{"formula": "tetragonal MoVN2 (molybdenum vanadium nitride)", "sg": "#123", "xc": "r2SCAN+rVV10", "remark": "doubtful", "electronic DOS in a window of about ±0.2 eV centered on the Fermi energy [states/eV per atom]": 0.734}